DFT results

We ran r2SCAN+rVV10 on ZrInS₃Cl in No. 11 and found that its holes' distance to the next band at their edge is 0.11 eV, its electrons' least distance to the next band, among the states near their edge is 0.34 eV, its holes' least distance to the next band, among the states near their edge is 0.02 eV and its mean hole mass within the layers is 0.52 mₑ.
We ran r2SCAN+rVV10 on In5Te6Cl3 in Pm and found that its holes' distance to the next band at their edge is 1.27 eV, its electrons' least distance to the next band, among the states near their edge is 0.26 eV, its holes' least distance to the next band, among the states near their edge is 1.02 eV, its hole mass in the lightest direction within the layers is 0.32 mₑ and its ratio of the heaviest to the lightest hole mass within the layers is 93.9.
We ran DFT (r2SCAN) on schafarzikite-type MnSb₂O₄ and found that its holes' distance to the next band at their edge is 0.00 eV, its electrons' least distance to the next band, among the states near their edge is 0.00 eV, its holes' least distance to the next band, among the states near their edge is 0.00 eV, its distance from the electrons' edge to the other spin's is 0.00 eV and its distance from the holes' edge to the other spin's is 0.00 eV.
When InSiHS in No. 164 is calculated with r2SCAN+rVV10, the holes' distance to the next band at their edge is 0.00 eV, the electrons' least distance to the next band, among the states near their edge is 1.33 eV, the holes' least distance to the next band, among the states near their edge is 0.00 eV, the distance from the electrons' edge to the other spin's is 0.00 eV, the distance from the holes' edge to the other spin's is 0.00 eV and the mean hole mass within the layers is 0.34 mₑ.
When Dion–Jacobson layered perovskite Ta₃Ca₂RbO₁₀ is calculated with a calculation of effective masses (r2SCAN on HSE06's structure, without spin-orbit coupling), the holes' distance to the next band at their edge is 0.00 eV, the electrons' least distance to the next band, among the states near their edge is 0.19 eV and the holes' least distance to the next band, among the states near their edge is 0.00 eV.
We ran a calculation of effective masses (r2SCAN on HSE06's structure, without spin-orbit coupling) on Ca4GeS5 in I4/mmm and found that its holes' distance to the next band at their edge is 1.80 eV, its electrons' least distance to the next band, among the states near their edge is 0.42 eV, its holes' least distance to the next band, among the states near their edge is 1.71 eV and its mean mass of the heavier carrier in r2SCAN is 0.24 mₑ.
When Mn₂Ba₂SbAsF₂ in No. 51 is calculated with DFT (r2SCAN), the holes' distance to the next band at their edge is 0.01 eV, the electrons' least distance to the next band, among the states near their edge is 0.00 eV and the holes' least distance to the next band, among the states near their edge is 0.00 eV.
We ran DFT (r2SCAN) on FeBaO₂F in No. 123 and found that its holes' distance to the next band at their edge is 1.37 eV, its electrons' least distance to the next band, among the states near their edge is 0.00 eV and its holes' least distance to the next band, among the states near their edge is 1.12 eV.
When Sr8TiSn3O16 in Immm is calculated with DFT (r2SCAN), the holes' distance to the next band at their edge is 0.27 eV, the electrons' least distance to the next band, among the states near their edge is 0.07 eV, the holes' least distance to the next band, among the states near their edge is 0.00 eV, the distance from the electrons' edge to the other spin's is 0.00 eV and the distance from the holes' edge to the other spin's is 0.00 eV.
We ran DFT (r2SCAN) on LiAl7Si2N10 in Pca21 and found that its holes' distance to the next band at their edge is 0.01 eV, its electrons' least distance to the next band, among the states near their edge is 0.33 eV, its holes' least distance to the next band, among the states near their edge is 0.00 eV, its distance from the electrons' edge to the other spin's is 0.00 eV and its distance from the holes' edge to the other spin's is 0.00 eV.
When double perovskite AuAgCs₂Cl₆ in No. 139 is calculated with DFT (r2SCAN), the holes' distance to the next band at their edge is 1.20 eV, the electrons' least distance to the next band, among the states near their edge is 3.37 eV, the holes' least distance to the next band, among the states near their edge is 1.07 eV and the greater of the two carriers' density-of-states masses in r2SCAN is 2.39 mₑ.
We ran r2SCAN+rVV10 on YH₂Br in No. 166 and found that its holes' distance to the next band at their edge is 1.98 eV, its electrons' least distance to the next band, among the states near their edge is 0.35 eV, its holes' least distance to the next band, among the states near their edge is 1.63 eV, its mean mass of the heavier carrier is 0.84 mₑ and its ratio of the heavier carrier's mean mass to the lighter one's is 2.91.
When V₂Tl₄O₇ in No. 166 is calculated with r2SCAN+rVV10, the holes' distance to the next band at their edge is 0.18 eV, the electrons' least distance to the next band, among the states near their edge is 0.00 eV, the holes' least distance to the next band, among the states near their edge is 0.08 eV, the distance from the electrons' edge to the other spin's is 0.00 eV, the distance from the holes' edge to the other spin's is 0.00 eV and the mean hole mass within the layers is 0.57 mₑ.
We ran r2SCAN+rVV10 on rhombohedral In₂ZnS₄ and found that its holes' distance to the next band at their edge is 0.00 eV, its electrons' least distance to the next band, among the states near their edge is 1.41 eV, its holes' least distance to the next band, among the states near their edge is 0.00 eV, its mean mass of the heavier carrier is 0.81 mₑ and its contrast between the electrons' and the holes' directions is 11.5.
When AgRbTe in No. 129 is calculated with r2SCAN+rVV10, the holes' distance to the next band at their edge is 0.00 eV, the electrons' least distance to the next band, among the states near their edge is 0.39 eV and the holes' least distance to the next band, among the states near their edge is 0.00 eV.
When CrBa₂Se₂Br₂ in No. 139 is calculated with r2SCAN+rVV10, the holes' distance to the next band at their edge is 0.18 eV, the electrons' least distance to the next band, among the states near their edge is 0.98 eV and the holes' least distance to the next band, among the states near their edge is 0.00 eV.
We ran r2SCAN+rVV10 on Li4SrN2 in I41/amd and found that its holes' distance to the next band at their edge is 0.20 eV, its electrons' least distance to the next band, among the states near their edge is 1.25 eV, its holes' least distance to the next band, among the states near their edge is 0.07 eV, its mean mass of the heavier carrier is 4.69 mₑ and its contrast between the electrons' and the holes' directions is 13.3.
When NaLiZnO2 in C2/m is calculated with DFT (r2SCAN), the holes' distance to the next band at their edge is 0.13 eV, the electrons' least distance to the next band, among the states near their edge is 3.26 eV, the holes' least distance to the next band, among the states near their edge is 0.05 eV, the distance from the electrons' edge to the other spin's is 0.00 eV and the distance from the holes' edge to the other spin's is 0.00 eV.
We ran r2SCAN+rVV10 on Ge₄HBr₃·2H₂O in No. 1 and found that its holes' distance to the next band at their edge is 0.14 eV, its electrons' least distance to the next band, among the states near their edge is 0.78 eV, its holes' least distance to the next band, among the states near their edge is 0.08 eV and its mean electron mass within the layers is 0.07 mₑ.
When CaLi₄N₂ in No. 141 is calculated with DFT (r2SCAN), the holes' distance to the next band at their edge is 0.21 eV, the electrons' least distance to the next band, among the states near their edge is 1.23 eV, the holes' least distance to the next band, among the states near their edge is 0.09 eV, the distance from the electrons' edge to the other spin's is 0.00 eV, the distance from the holes' edge to the other spin's is 0.00 eV and the mean mass of the heavier carrier is 3.37 mₑ.
When SnAs₂S in No. 11 is calculated with r2SCAN+rVV10, the holes' distance to the next band at their edge is 0.56 eV, the electrons' least distance to the next band, among the states near their edge is 0.04 eV, the holes' least distance to the next band, among the states near their edge is 0.43 eV, the electron mass in the lightest direction within the layers is 0.11 mₑ and the ratio of the heaviest to the lightest electron mass within the layers is 1.2.
We ran DFT (r2SCAN) on Ruddlesden–Popper Nb₂SrLi₂O₇ in No. 139 and found that its holes' distance to the next band at their edge is 0.10 eV, its electrons' least distance to the next band, among the states near their edge is 0.07 eV and its holes' least distance to the next band, among the states near their edge is 0.00 eV.
When CaYAlO4 in Cmcm is calculated with DFT (r2SCAN), the holes' distance to the next band at their edge is 0.26 eV, the electrons' least distance to the next band, among the states near their edge is 1.58 eV, the holes' least distance to the next band, among the states near their edge is 0.09 eV, the distance from the electrons' edge to the other spin's is 0.00 eV and the distance from the holes' edge to the other spin's is 0.00 eV.
When TlFeF4 in P4/mmm is calculated with DFT (r2SCAN), the holes' distance to the next band at their edge is 0.82 eV, the electrons' least distance to the next band, among the states near their edge is 0.11 eV and the holes' least distance to the next band, among the states near their edge is 0.76 eV.